Computed values

G0W0+BSE predicts that rhombohedral thallium hexafluorophosphate in R3̄m has a binding energy of the lowest direct exciton of 1.476 eV, an energy of the lowest bright exciton of 8.142 eV and a refractive index at 589 nm with excitons of 1.520.

G0W0+BSE gives rhombohedral Bi₂SrO₄ in R3̄m (+4.5% uniaxial strain along [11-20]) a binding energy of the lowest direct exciton of 0.541 eV, an energy of the lowest bright exciton of 3.124 eV and a refractive index at 589 nm with excitons of 2.403.